Simulation summary

ZrBe₁₂ (space group I4/mmm, #139) | r2SCAN meta-GGA | formation energy -0.2 eV per atom
CsRuO₄(O₂)Cl (space group P2₁, #4) | r2SCAN meta-GGA | formation energy -0.9 eV per atom
MgZnNiPtS₄ (space group P1̄, #2) | r2SCAN+rVV10 | formation energy -0.8 eV per atom
Mg₅Ni₂O₈ (space group P3̄m1, #164) | r2SCAN meta-GGA | formation energy -2.2 eV per atom
Te2S3 (space group P1) | r2SCAN+rVV10 | formation energy 0.0 eV per atom
Fe₂Ni₂Ir (space group C2, #5) | r2SCAN meta-GGA | formation energy -0.1 eV per atom
Mn₃InAl₅ (space group P4/nmm, #129) | r2SCAN meta-GGA | formation energy -0.2 eV per atom
TiMo₄S₈ (space group F4̄3m, #216) | r2SCAN meta-GGA | formation energy -1.0 eV per atom
SrCaSi (space group Pnma, #62) | r2SCAN meta-GGA | formation energy -0.5 eV per atom
Sc₂Te₂S (space group Ibca, #73) | r2SCAN+rVV10 | formation energy -1.6 eV per atom
Cr₂MnGe (space group P4/mmm, #123) | r2SCAN meta-GGA | formation energy 0.0 eV per atom
AgCuPtS₂ (space group Pmm2, #25) | r2SCAN+rVV10 | formation energy -0.3 eV per atom
CoC₄ (space group Fmmm, #69) | r2SCAN+rVV10 | formation energy 0.3 eV per atom
Zn₂S₃ (space group P2₁, #4) | r2SCAN+rVV10 | formation energy -0.7 eV per atom
Zn₂Ti₂O₅ (space group C2/m, #12) | r2SCAN+U | formation energy -2.5 eV per atom
AgAu(OH)₂ (space group P1, #1) | r2SCAN+rVV10 | formation energy -0.6 eV per atom
K₂CoN (space group I4/mcm, #140) | r2SCAN meta-GGA | formation energy 0.0 eV per atom
Ba₂OsC₂ (space group Cmc2₁, #36) | r2SCAN meta-GGA | formation energy 0.0 eV per atom
FeN (space group F-43m) | r2SCAN meta-GGA | formation energy -0.1 eV per atom
HgTa₄O₁₁ (space group Ima2, #46) | r2SCANh | formation energy -2.8 eV per atom
Al₂Ge (space group P4/nmm, #129) | r2SCAN meta-GGA | formation energy 0.2 eV per atom
TlNiInI₆ (space group P1̄, #2) | r2SCAN+U | formation energy -0.6 eV per atom
Li₈Mn₃GeO₉ (space group P31m, #157) | r2SCAN+U | formation energy -2.0 eV per atom
Zn₂Sb₂S₅ (space group Cmc2₁, #36) | r2SCAN+rVV10 | formation energy -0.6 eV per atom
NiAl₃O₅ (space group P2/m, #10) | r2SCAN+U | formation energy -2.8 eV per atom
Be₄AlC₂N (space group P6₃mc, #186) | r2SCAN+rVV10 | formation energy -0.6 eV per atom
Cu₂Zn₂O₃ (space group Pc, #7) | r2SCAN meta-GGA | formation energy -1.1 eV per atom
Cu₉Si₁₂CO₃₂F₆ (space group P1̄, #2) | r2SCAN+U+rVV10 | formation energy -2.4 eV per atom
ScNiZn3Bi4 (space group R3m) | r2SCAN+rVV10 | formation energy -0.1 eV per atom
Ni₉N (space group C2/m, #12) | r2SCAN meta-GGA | formation energy 0.1 eV per atom
Li₂Al₂CrO₅ (space group C2/m, #12) | r2SCAN+U | formation energy -2.7 eV per atom
Hf₃TiN₅ (space group P2₁/m, #11) | r2SCAN meta-GGA | formation energy -1.9 eV per atom